Calculated properties

compound; functional; binding energy [meV/Å²]; spacing [Å]; interface dipole [eV]
2D heterostructure HgI2/PdSe2; r2SCAN+rVV10; 10.3; 3.47; -0.0281